Computed values

compound	case	method	remark	shortest bond from adsorbate F to surface Zr [Å]	shortest bond from adsorbate W to surface O [Å]	shortest hydrogen bond (O-H···F, from the surface's H to the acceptor) [Å]	largest change in W-F bond length on adsorption [Å]
adsorption system of WF$_6$ on hydroxylated ZrO$_2$(001) (monoclinic phase), 7.5 bridging OH nm^-2	0.93 intact molecules per nm²	r²SCAN+rVV10	at best metastable, as a reacted form is lower in r2SCAN+rVV10	2.21	1.91	1.68	0.234